First-principles data

## fcc cadmium metal
PBEsol+SOC results
DOS near EF (about ±0.2 eV): 0.377 states/eV per atom
stiffness matrix element C11: 84.19 GPa
stiffness matrix element C12: 46.08 GPa
stiffness matrix element C44: -2.14 GPa

## Cu₆GaSn in No. 25
PBEsol results
a-axis lattice constant: 4.240 Å
lattice parameter b: 5.339 Å
c-axis length: 4.577 Å
crystallographic density Dx: 9.129 g/cm3
average nearest-neighbor distance: 2.566 Å
minimum distance from Sn to its nearest neighbors: 2.662 Å